PBEsol ΔSCF on r2SCAN+rVV10 geometries gives a surface O atom (bonded to 2 Hf, and to Hf of the adsorbate; 0.1 Å below the adsorbate-free surface's top heavy atom; O-Hf 2.13 to 2.15 Å, O-adsorbate Hf 2.00 Å) beside the adsorbed product of the step O-H* + O-Hf(NMe2)3* → (O)2Hf(NMe2)2* + HNMe2 (earlier: Hf(NMe2)4 binds at O-H and loses NMe2 as HNMe2) on monoclinic HfO2(001) hydroxylated to 7.6 bridged OH groups/nm² (adsorbate coverage of 0.95 per nm²) (remark: its lab check passed, but had no case like this; the product may have lower forms) an O 1s binding energy (referenced to the vacuum level of the adsorbate-free surface, calibrated to one measured line) of 535.94 eV and a ΔBE(O 1s) vs. the substrate peak of 0.54 eV.
r2SCAN ΔSCF on r2SCAN+rVV10 geometries gives a surface O atom (bonded to 3 Al, and to Ga of the adsorbate; 0.1 Å below the adsorbate-free surface's top heavy atom; one of 3 alike) beside intact adsorbed GaCl3 on bare alpha-Al2O3 (0001) (adsorbate coverage of 0.73 per nm²) (remark: its lab check passed, but had no case like this) an O 1s binding energy (referenced to the vacuum level of the adsorbate-free surface, calibrated to one measured line) of 536.35 eV, a ΔBE(O 1s) vs. the substrate peak of 1.01 eV, an O 1s CLS in the initial-state approximation, relative to the substrate peak of 0.99 eV and a screening component of the substrate-referenced oxygen 1s binding-energy shift of 0.02 eV.
r2SCAN ΔSCF on r2SCAN+rVV10 geometries predicts that a surface O atom (bonded to H and Si, and to Sn of the adsorbate; 3.3 Å below the adsorbate-free surface's top heavy atom) beside intact adsorbed SnCl4 on α-cristobalite SiO2(101) with 2.4 OSiMe3 and 2.4 OH per nm² (coverage 0.61 per nm²) (remark: its lab check passed, but had no case like this; one of several forms of this termination) has an O 1s binding energy (referenced to the vacuum level of the adsorbate-free surface, calibrated to one measured line) of 538.46 eV, a ΔBE(O 1s) vs. the substrate peak of 1.19 eV, an O 1s CLS in the initial-state approximation, relative to the substrate peak of 1.28 eV and a screening component of the substrate-referenced oxygen 1s binding-energy shift of -0.09 eV.
r2SCAN ΔSCF on r2SCAN+rVV10 geometries predicts that a surface O atom (bonded to H and 3 Zr; donating an H bond to Cl; 0.7 Å below the adsorbate-free surface's top heavy atom) beside intact adsorbed TaCl5 on monoclinic ZrO2(-111) hydroxylated to 4.5 bridged OH groups/nm² (adsorbate coverage of 0.75 per nm²) (remark: its lab check passed, but had no case like this; a bond of the surface opens) has an O 1s binding energy (referenced to the vacuum level of the adsorbate-free surface, calibrated to one measured line) of 536.63 eV, a ΔBE(O 1s) vs. the substrate peak of 1.97 eV, an O 1s CLS in the initial-state approximation, relative to the substrate peak of 1.11 eV and a screening component of the substrate-referenced oxygen 1s binding-energy shift of 0.86 eV.
r2SCAN ΔSCF on r2SCAN+rVV10 geometries gives a surface O atom (bonded to H and 2 Zn; 1.8 Å below the adsorbate-free surface's top heavy atom) beside reacted HCl (split into Cl (on Zn) and H (on O)) on wurtzite ZnO(10-10) bearing 11.9 F per nm² after fluorination (adsorbate coverage of 0.75 per nm²) (remark: its lab check passed, but had no case like this; the surface is metastable, as it has a lower form; other products may be lower) an O 1s binding energy (referenced to the vacuum level of the adsorbate-free surface, calibrated to one measured line) of 539.13 eV, a ΔBE(O 1s) vs. the substrate peak of 1.96 eV, an O 1s CLS in the initial-state approximation, relative to the substrate peak of 0.77 eV and a screening component of the substrate-referenced oxygen 1s binding-energy shift of 1.19 eV.